At the HSE06 ΔSCF on r2SCAN geometries level, the nearest metal to an H on metal at an O vacancy holding one H (charge -1; with two electrons trapped on metals) in amorphous In-Ga-O with In:Ga = 1:2 (remark: not checked against measurements; a learned potential made the glass; some sites may ionize in a larger cell; some sites aren't minima in HSE06; some sites include a lasting rearrangement of the glass; most sites are probably less stable than at charge +1) shows a scatter (1σ) of the core-level Ga 2p binding-energy shift (over 21 sites where that is Ga) of 0.25 eV.
According to HSE06 ΔSCF on r2SCAN geometries, the nearest metal to an H on metal at an O vacancy holding two H (charge +2) in amorphous In-Ga-O with In:Ga = 2:1 (remark: not checked against measurements; a learned potential made the glass; some sites include a lasting rearrangement of the glass) has a scatter (1σ) of the core-level Ga 2p binding-energy shift (over 5 sites where that is Ga) of 0.25 eV.